Computed values

At the LAK on r2SCAN geometries level, an O atom (bonded to 1 In, 1 Ga and 1 Zn; 3.94 Å from the defect) at interstitial H (charge -1; as a hydroxyl; nearest metals In at 2.6 Å, In at 2.6 Å, Ga at 2.7 Å, Ga at 2.8 Å and Ga at 3.0 Å) in a-InGaZnO (In:Ga:Zn = 1:2:1) (remark: such values missed their lab check; a learned potential made the glass; metals trap two of the electrons, and in HSE06 such forms are almost never as stable as charge +1; includes a lasting rearrangement of the glass) shows a nuclear quadrupole coupling constant C_Q of ¹⁷O of -4.44 MHz.
At the LDA level, a (110)-oriented SrTiO₃/SrHfO₃ perovskite superlattice (P21 structure at zero stress, 1 + 3 cation planes per period, a ≤ b (pseudocubic)) (remark: not checked against measurements; omits the quantum motion that keeps real SrTiO3 non-polar) shows a mean polar off-centring of titanium along the a axis of 0.000 Å, a site-averaged Ti polar displacement δb of 0.000 Å and a polar displacement parallel to c averaged over titanium sites of 0.153 Å.
At the ωB97M-V//ωB97X-D3(BJ) level, the gas-phase ion-pair formation e⁻ + SbCl2(OSiMe3) → SbCl2⁻ + OSiMe3⁺ (rearranged) + e⁻ (remark: not checked against measurements; a ground state's spin is unsure) shows a thermochemical threshold at 0 K of 7.90 eV.
According to PBEsol on HSE06 geometries, a pair made of selenium on a lattice site and interstitial chlorine in diamond cubic Si (charge 0, spin 1/2, about Cs symmetry, nucleus: Si with 4 Si at 2.35 to 2.37 Å, 5.82 Å from the atom with the most spin, mean of 2 alike) (remark: probably depends on the cell's size; sensitive to the k-mesh; the isotropic part lacks core polarization) has a Fermi-contact hyperfine coupling a for silicon-29 of -19.1 MHz and an anisotropic ²⁹Si hyperfine constant b (A∥ = a + 2b) of -0.29 MHz.
According to r2SCAN ΔSCF on r2SCAN+rVV10 geometries, a Zr atom (bonded to 3 N and 5 C, and to As of the surface) of intact adsorbed ZrCp(NMe2)3 on clean GaAs(110) (adsorbed at an areal density of 0.74/nm²) (remark: its lab check passed, but had no case like this; its calibration, in a metal, may not carry over; less sure for a transition metal in a compound) has a Zr 3d5/2 core ionization energy (relative to the vacuum level of the surface with no adsorbate, calibrated using one experimental peak) of 185.87 eV.
At the optB88-vdW//rev-vdW-DF2 level, the reaction TiCpCl3* + SiCl3* → TiCpCl2* + SiCl4* on Si/Ti-terminated Ti5Si3(0001) (remark: this method puts whole depositions too far uphill; the program warned about an electronic state; an adsorbate's ring lies on the surface, and has nearly left its metal) shows a ΔE of reaction with adsorbates at infinite separation of -0.01 eV.
At the LAK on r2SCAN geometries level, an O atom (bonded to 1 In and 2 Ga; 2.86 Å from the defect) at an O vacancy (charge 0; the missing O was bonded to 4 Ga; nearest metals Ga at 1.5 Å, Ga at 2.0 Å, Ga at 2.3 Å, Ga at 2.4 Å and Ga at 3.3 Å) in amorphous In-Ga oxide (In:Ga = 1:5) (remark: such values missed their lab check; a learned potential made the glass) shows a nuclear quadrupole coupling constant C_Q of ¹⁷O of 5.68 MHz.
At the ωB97M-V//r2SCAN+rVV10 level, the reaction Ga* + F* + SiBr4(g) → GaBr* + SiFBr3(g) at a top Ga atom (originally bonded to 6 F) on GaF₃(01-12) (6-fold coordinated site) (periodic surface cell, 2.01 nm² in area) (remark: not checked against measurements) shows a reaction energy of the ligand's uptake of -0.91 eV.